Q: What does r2SCAN meta-GGA give for interstitial H at the Σ5 (310)[001] symmetric tilt grain boundary in bcc Mo (one H atom per 0.31 nm² of GB area, tension normal to the GB at 0 K, lateral lattice parameters fixed, 52-site bicrystal, minimum width 5.2 Å, GB spacing 13 Å, strain relative to the length of the clean bicrystal)?
A: The distance between the H-Mo neighbours that the load stretches most (at 0% strain) is 2.17 Å and the largest void radius at 0% strain (measured to the nearest nucleus) is 2.2 Å.